Simulation summary

Within r2SCAN meta-GGA, a (110)-oriented tetragonal Cu₅YLa₄ surface (space group P4/mmm) (7.5 Å thick) (remark: doubtful: the cells may differ in a second way, such as a distortion that only some of them made, so their differences needn't come from the stated change) is found to have a work function of 2.93 eV.
monoclinic Mn₂Li₃NaBr₄Cl₄ (space group Pm) was studied in r2SCAN meta-GGA, where its density equals 3.189 g/cm³, its mean distance to the nearest neighbour equals 2.609 Å, its lattice constant a equals 7.730 Å, its lattice constant b equals 3.810 Å, its lattice constant c equals 10.88 Å and its β of the conventional cell equals 92.39 °.
The (100) surface of Ir2Co4Pt (space group Imm2) (3.9 Å film) was studied in r2SCAN meta-GGA, where its density of states within about 0.2 eV of the Fermi level equals 0.881 states/eV per atom, its spin polarisation near the Fermi level equals -46.08 % and its largest spin moment on one atom equals 2.210 μB.
tetragonal TlHg₂AgS₄ (space group I-42m) was studied in LC-ωPBE (remark: doubtful), where its theoretical widest gap near the Fermi level equals 4.827 eV and its theoretical gap between filled and empty levels equals 4.827 eV.
Within r²SCAN+rVV10, Fe substituting for Mg in NiAs-type MgTe (space group P63/mmc) (1 in 36) is found to have a theoretical widest gap near the Fermi level of 0.836 eV and a theoretical gap between filled and empty levels of 0.836 eV. As measured, undoped MgTe (phase not stated) has a band gap of 3.49 eV.
cubic FrAt (francium astatide) (space group Pm-3m) was studied in r2SCAN meta-GGA, where its volume equals 55.0 Å³ per atom.
Within DFT (PBEsol), Pt on the Co site (site 1 of 8) in trigonal Ni₃Co₈Rh₅ (space group P3m1) (Pt doping level: 12.5%) is found to have a lattice constant a of 2.595 Å, a lattice constant c of 32.77 Å, a mean distance from the doped site to its 12 nearest neighbours of 2.617 Å and a change in volume per atom of 2.847 %.
A neutral Pt vacancy (site 5 of 5) in tetragonal GaPt₁₂Y₃ (space group P4/mmm) (32 atoms/cell) was studied in DFT (PBEsol), where its density of states within about 0.4 eV of the Fermi level equals 0.602 states/eV per atom.